| Compound | System | Method | Remark | Shortest bond length Si-O [Å] | Longest bond length Si-O [Å] | Bond length Si-Co (to the adsorbate) [Å] |
|---|---|---|---|---|---|---|
| dehydrated amorphous SiO2 with strained, exposed Si sites and 1.4 free OH/nm² | surface Si atom (bonded to 3 O, and to Co of the adsorbate; 1.1 Å below the adsorbate-free surface's top heavy atom) beside reacted CoCp(CO)2 (inserted into a surface Si-O bond), surface coverage 0.69 nm⁻² | r2SCAN+rVV10 | one small patch, and a learned potential made the glass; the surface is metastable, as it has a lower form; other products may be lower | 1.65 | 1.68 | 2.22 |